Crystal; Case; Method; Remark; Result
hydroxylated anatase TiO2(001) with 4.7 terminal OH/nm²; reaction O-H* + TiCp2Me2 → O-Ti(C5H5)2Me* + CH4 (first ligand exchange), 1.28 nm² cell; ωB97M-V//r2SCAN+rVV10; not checked against measurements; "adsorption energy before reaction (negative if bound) -0.80 eV; reaction energy (from the separated reactants to the separated products) -2.31 eV; reaction energy (from the separated reactants to the adsorbed products, before desorption) -2.53 eV; desorption energy of the gaseous product 0.22 eV"
adsorbate-free c(4×4)β AlAs(001); reaction H2(g) → H* + H* (dissociative adsorption) at the two atoms of one dimer (bare As and bare As), the dimer is the middle one of its block, 1.28 nm² cell; r2SCAN+rVV10; not checked against measurements; adsorption energy before reaction (negative if bound) -0.03 eV
otherwise clean InN(11-20); "reaction H2O(g) + H* → OH* + H2(g) (exchange with a surface group; the molecule's H atom bonds to the surface group's H atom, and the rest of the molecule stays on the surface) at a surface In atom, 1.40 nm² cell"; rev-vdW-DF2//r2SCAN+rVV10; not checked against measurements; "adsorption energy before reaction (negative if bound) -1.37 eV; reaction energy (from the separated reactants to the separated products) -0.02 eV; reaction energy (from the separated reactants to the adsorbed products, before desorption) -0.10 eV; desorption energy of the gaseous product 0.08 eV"
m-HfO2(-111), clean surface; ligand transfer O* + SOF2 → O-SOF* + F*, which hands F to a top Hf atom (originally bonded to 6 O), 1.31 nm² cell; r2SCAN+rVV10; not checked against measurements; "adsorption energy before reaction (negative if bound) -1.14 eV; reaction energy (from the separated reactants to the product) -2.72 eV"
clean GaN(10-10); "reaction C3H8(g) → CH(CH3)2* + H* (dissociative adsorption; CH(CH3)2 goes to the Ga atom and H to the N atom) at two top atoms that face each other across a trough (bare Ga and bare N), 1.32 nm² cell"; RPBE//r2SCAN+rVV10; not checked against measurements; "adsorption energy before reaction (negative if bound) 0.20 eV; reaction energy (from the separated reactants to the product) -0.18 eV"
F-covered Ge(111); reaction H(g) + F* → HF(g) (abstraction by a radical) at a surface Ge atom, 1.25 nm² cell; rev-vdW-DF2//r2SCAN+rVV10; not checked against measurements; "adsorption energy before reaction (negative if bound) -0.03 eV; reaction energy (from the separated reactants to the separated products) -1.55 eV; reaction energy (from the separated reactants to the adsorbed products, before desorption) -1.94 eV; desorption energy of the gaseous product 0.39 eV"
Si0.5Ge0.5(100)-(2×1), with one Cl on each dimer atom; "etch step (*Ge)(*Si)SiCl2 + HCl(g) → (*Ge)SiCl3 + *SiH (HCl breaking the Si-Si back bond; once the site has reacted with 1 HCl), 1.22 nm² cell"; HSE06-D3(BJ)//r2SCAN+rVV10; "not checked against measurements; includes the strain of a crowded layer; one random arrangement of the alloy"; adsorption energy before reaction (negative if bound) -0.18 eV
diamond(111), with one H on each top C atom; etch step (*C)3CH + HCl(g) → (*C)2CHCl + *CH (HCl breaking the C-C back bond), 0.88 nm² cell; RPBE//r2SCAN+rVV10; not checked against measurements; adsorption energy before reaction (negative if bound) 0.04 eV
m-ZrO2(001), clean surface; etch step CHF3(g) → CF2 (near the surface, with no covalent bond to it) + F (on 2 Zr) + H (on 1 O) (CHF3 breaking its C-F bond), 1.07 nm² cell; r2SCAN+rVV10; "not checked against measurements; the surface is metastable, as it has a lower form"; "adsorption energy before reaction (negative if bound) -0.65 eV; reaction energy (from the separated reactants to the product) -0.37 eV"
(110) surface of silicon with every outermost atom terminated by a single hydrogen atom; "etch step (*Si)(*SiH)SiBr2 + HBr(g) → (*SiH)SiBr3 + *SiH (HBr breaking the Si-Si back bond; once the site has reacted with 1 HBr), 1.25 nm² cell"; rev-vdW-DF2//r2SCAN+rVV10; not checked against measurements; "adsorption energy before reaction (negative if bound) -0.28 eV; reaction energy (from the separated reactants to the product) -2.02 eV"
β-Si3N4(0001) slab with 6.0 NH2 and 6.0 NH surface sites per nm²; "reaction Ta-N-H* + AlCl3 → Ta-N-AlCl2* + HCl (next cycle's ligand exchange; following N-H* + TaCl5 → N-TaCl4* + HCl and then N-TaCl4* + NH3 → N-TaCl3(NH2)* + HCl and then N-TaCl3(NH2)* + NH3 → N-TaCl2(NH2)2* + HCl and then N-TaCl2(NH2)2* + NH3 → N-TaCl(NH2)3* + HCl and then N-TaCl(NH2)3* + NH3 → N-Ta(NH2)4* + HCl; the grafted Ta is bonded to one NH of the surface), 1.50 nm² cell"; HSE06-D3(BJ)//r2SCAN+rVV10 with a ωB97M-V cluster correction; not checked against measurements; "adsorption energy before reaction (negative if bound) -2.85 eV; reaction energy (from the separated reactants to the separated products) -0.79 eV; reaction energy (from the separated reactants to the adsorbed products, before desorption) -2.58 eV; desorption energy of the gaseous product 1.79 eV"
bare bixbyite-type Sc2O3(111); ligand transfer O* + SO2Cl2 → O-SO2Cl* + Cl*, which hands Cl to a top Sc atom (originally bonded to 5 O), 1.67 nm² cell; HSE06-D3(BJ)//r2SCAN+rVV10; not checked against measurements; adsorption energy before reaction (negative if bound) -1.04 eV